HSE06 on r2SCAN geometries gives AlP (F-43m) with Ge on 3.12% of the Al sites (7.6×10²⁰ cm⁻³) (periodic array of neutral dopants, at the undoped r2SCAN lattice, no spin-orbit coupling) (remark: not checked against measurements; its carriers are neither clearly free nor bound) a mean energy of the majority-spin Ge s level in the conduction band (above the valence band edge) of 2.39 eV, a bottom of the majority-spin Ge s level in the conduction band (above the valence band edge) of 2.39 eV, a top of the majority-spin Ge s level in the conduction band (above the valence band edge) of 2.39 eV, a filling of the majority-spin Ge s level in the conduction band of 99 % and a share on Ge of the majority-spin Ge s level in the conduction band of 29 %.